Computed values

zinc-blende GaAs (space group F-43m), Ga on As's site next to N on As's site, charge +1, spin 1/2, about C1 symmetry, nucleus: As with 4 Ga at 2.44 to 2.47 Å, 4.16 Å from the atom with the most spin by DD-PBE0 on HSE06 geometries (remark: the isotropic part lacks core polarization) -> Fermi contact hyperfine constant of ⁷⁵As 13.5 MHz, ⁷⁵As dipolar hyperfine coupling A_dip (A∥ = A_iso + 2A_dip) 17.7 MHz